[r2SCAN+rVV10] Au2 O5 Pb1 (space group Imma): V/N = 15.9 A^3/atom
[r2SCAN] Mo1 N14 Nb1 Ti10 W2 (space group P1): formation enthalpy = -1.50 eV per atom